Calculated properties

## alpha-phase Al2O3 with a clean exposed (0001) plane, ordered monolayer of the alcohol C10H5F17O (R-OH → RO* + H*, R = 1H,1H,2H,2H-perfluorodecyl, H* on a surface anion)
rev-vdW-DF2 results
remark: not checked against measurements; a small difference, which magnifies errors; at one density or more, a surface atom has sunk, which raises the work function, and another form may be as low
grafting energy per additional molecule between grafting densities of 2.04 and 2.56 nm⁻² (negative = favourable): -1.0 eV

## (-111) face of bare monoclinic HfO2, ordered monolayer of the thiol C12H26S (R-SH → RS* + H*, R = dodecyl, H* on a surface anion)
BEEF-vdW on rev-vdW-DF2 geometries results
remark: not checked against measurements; a small difference, which magnifies errors; at one density or more, protons moved, so the layer isn't quite the equation's product
grafting energy per additional molecule between grafting densities of 2.29 and 4.58 nm⁻² (negative = favourable): -0.7 eV

## clean Cu(100), ordered monolayer of the carboxylic acid C19H38O2 (R-COOH → RCOO* + ½ H2, R = octadecyl)
r2SCAN+rVV10 on rev-vdW-DF2 geometries results
remark: not checked against measurements; a small difference, which magnifies errors
grafting energy per additional molecule between grafting densities of 3.94 and 4.51 nm⁻² (negative = favourable): -2.2 eV
grafting energy per additional molecule between grafting densities of 4.51 and 5.26 nm⁻² (negative = favourable): -3.1 eV

## amorphous SiO2 with 4.1 OH per nm², inhibitor layer of benzotriazole (bound by benzotriazole + OH* → C6H4N3* + H2O), 1.45 nm² cell
HSE06-D3(BJ)//r2SCAN+rVV10 results
remark: r2SCAN+rVV10 missed its lab check on layers' densities and losses; one patch of a glass that a learned potential made; the slab has a lower form
differential adsorption reaction energy per molecule, 0 → 0.7 molecules/nm² (negative = exothermic): 0.04 eV
differential adsorption reaction energy per molecule, 0.7 → 1.4 molecules/nm² (negative = exothermic): 0.11 eV

## anatase-type TiO2 with a clean exposed (101) plane, ordered monolayer of the thiol C10H5F17S (R-SH → RS* + H*, R = 1H,1H,2H,2H-perfluorodecyl, H* on a surface anion)
BEEF-vdW on rev-vdW-DF2 geometries results
remark: not checked against measurements; a small difference, which magnifies errors; at one density or more, protons moved, so the layer isn't quite the equation's product
grafting energy per additional molecule between grafting densities of 2.07 and 2.58 nm⁻² (negative = favourable): -1.6 eV
grafting energy per additional molecule between grafting densities of 2.58 and 3.45 nm⁻² (negative = favourable): -1.1 eV